Within PET-OMat-S (machine-learned potential), tetragonal RhNi6Au (P4/mmm) is found to have an E_f of 0.05 eV per atom.

triclinic copper cadmium germanium sulfide (Cu2CdGeS4) (P1) was studied in WC, where its me* equals 0.11 m₀.

Within PET-OMAD-S (machine-learned potential), rhombohedral BiAsSe3 (R3m) (remark: doubtful: it includes the strain energy of another functional's geometry) is found to have an E_f of -0.23 eV per atom.

Within r²SCAN, tetragonal Sc3TaCo4 (P4/mmm) is found to have an E_f of -0.21 eV per atom.

orthorhombic Mo2VReTe8 (Imm2) (-1% biaxial strain in the (010) plane) was studied in rev-vdW-DF2 (remark: doubtful), where its me* equals 0.74 m₀.

tetragonal Tl2NbO3F (I4mm) was studied in DSH, where its calculated bandgap equals 3.76 eV.

Li2Tl2SiS6 (Cc) was studied in r²SCAN, where its V/N equals 22.9 Å³ per atom.

Within GGA-PBEsol, monoclinic Sc4AlSeS2 (P2/m) is found to have a Debye characteristic temperature from elastic data of 435.5 K.